{"compound": "Si–O bond cleavage in SiF₃-OSiH₃ (a cluster model of SiO₂) by NH₂O⁻ in aqueous solution", "system": "3 further explicit waters, etchant at 1 mol/L, associative path", "method": "ωB97M-V/C-PCM//B3LYP-D4", "remark": "this method missed its lab check; no saddle was found, so a constrained structure stands in for it; in ωB97M-V/SMD it lies below a neighboring minimum, so is no barrier from that side", "Gibbs free energy difference ΔG at 25 °C of transition state 1 (Si-N formation accompanied by H transfer) with respect to the sum of the isolated reactants [kJ mol⁻¹]": 32.0}
{"compound": "the aqueous oxidation of the Si-As bond of Si(OH)3-AsH2 (a cluster model of arsenic-doped silicon) by H2O2", "system": "3 further explicit waters, etchant at 1 mol/L, multistep oxidation", "method": "ωB97M-V/SMD//B3LYP-D4", "remark": "this method missed its lab check; in ωB97M-V/SMD it lies below a neighboring minimum, so is no barrier from that side", "Gibbs free energy difference ΔG at 25 °C of transition state 1 (Si-O formation accompanied by H transfer) with respect to the sum of the isolated reactants [kJ mol⁻¹]": 72.1, "Gibbs energy ΔG of transition state 2 (transfer of hydrogen) relative to the infinitely separated reactants at 25 °C [kJ mol⁻¹]": 69.5}
{"compound": "ethylenediamine-assisted hydrolysis of the Si–C bond in the low-k organosilicate cluster model SiF₃–CH₃ in aqueous solution", "system": "3 further explicit waters, etchant at 1 mol/L, associative path", "method": "ωB97M-V/SMD//B3LYP-D4", "remark": "this method missed its lab check; in ωB97M-V/SMD it lies below a neighboring minimum, so is no barrier from that side", "Gibbs free energy difference ΔG at 25 °C of transition state 1 (Si-O formation accompanied by H transfer) with respect to the sum of the isolated reactants [kJ mol⁻¹]": 30.3}
{"compound": "SiH₂(SiH₃)–Br + HF reaction in water (Si–Br cleavage, cluster model of Si following a halogen etch)", "system": "3 further explicit waters, etchant at 1 mol/L, associative path", "method": "PBE0-D3(BJ)/SMD//B3LYP-D4", "remark": "this method missed its lab check; in ωB97M-V/SMD it lies below a neighboring minimum, so is no barrier from that side", "first transition-state Gibbs energy referenced to infinitely separated reactants (silicon–fluorine bond formation and 2 hydrogen transfers, 25 °C) [kJ mol⁻¹]": 27.9}